According to PBEsol on HSE06 geometries, the F<sub>O</sub>-C<sub>O</sub> complex in o-hafnium dioxide (space group #29) (charge 0, spin 1/2, on the O site with 3 Hf at a mean 2.10 Å and the O site with 4 Hf at a mean 2.18 Å, about C1 symmetry, nucleus: Hf with 6 O at 2.07 to 2.30 Å and 1 C at 2.23 Å, 2.23 Å from the atom with the most spin) (remark: this charge is never the stable one; the electron may be partly the host's own) has a spin-up minus spin-down electron count in the atom's Voronoi cell of 0.041 electrons.

According to r2SCAN on HSE06 geometries, the H<sub>i</sub>-B<sub>C</sub> complex in 3C-carborundum (space group #216) (3C polytype, charge +1, spin 1/2, about C2v symmetry, nucleus: C with 4 Si at 1.88 to 1.90 Å, 3.1 Å from the atom with the most spin, mean of 2 alike) (remark: probably depends on the cell's size) has a spin-up minus spin-down electron count in the atom's Voronoi cell of 0.064 electrons.